Computed values

Sr2HfTiO6 (C2/m) by PBE (remark: doubtful) => directional harmonic mean hole mass ⟨1/m$_{h}$*⟩⁻¹ 1.862 mₑ